DFT results

r2SCAN meta-GGA predicts that Be2CaN2 (space group I4/mcm) has an E_form of -1.25 eV atom⁻¹.
r²SCAN+rVV10 predicts that Mo10Nb4P7S14 (space group P321) has a volumetric mass density of 5.45 g/cm³, an energy relative to competing phases of 42 meV atom⁻¹ and a cohesion energy of 5.37 eV atom⁻¹.
r2SCAN meta-GGA gives Y2NaS3 (space group P-3m1) a volumetric mass density of 3.73 g/cm³, an energy relative to competing phases of 11 meV atom⁻¹, a cohesion energy of 5.21 eV atom⁻¹ and a N(EF) of 0.22 per eV per atom.
r²SCAN+rVV10 predicts that CsNi4Sc16Ge4Te16 (space group P-6m2) has a calculated band-gap energy of 0.00 eV.
HSE06 hybrid DFT predicts that LuScAl2O6 (space group Pmn21) has an E_form of -3.42 eV atom⁻¹.
HSE06 hybrid DFT predicts that Cu2ZnSiS4 (copper zinc silicon sulfide) (space group Pmn2_1) has a calculated minimum direct band gap of 2.67 eV. Measurements on it find a smallest direct gap of 3.32 eV (wurtz-stannite, 300 K).
r2SCAN meta-GGA predicts that a (10-17)-oriented SnGeTeSe surface (space group P6_3mc) has a surface formation energy of 0.30 J/m2.
r2SCAN meta-GGA gives Zr2Si2SbTe (space group P4mm) an elongation of the Wulff shape of 1, a particle flatness (Wulff model) of 2.66, a surface area fraction of the dominant form on the equilibrium crystal shape of 55 %, a weighted surface energy γ̄ (Wulff shape) of 0.69 J/m2, a formation energy of a 5 nm nanoparticle of -0.589 eV atom⁻¹ and an equilibrium crystal shape (ECS) sphericity Ψ of 0.77.